DFT results

r²SCAN+rVV10 shifted to the HSE06 gap run on Cs2Pm2ZrS6 in C2/m finished: refractive index at 589 nm normal to the ab plane = 2.24, refractive index for 589 nm light polarised parallel to the a-axis = 2.43, RI at 589 nm (along b) = 2.44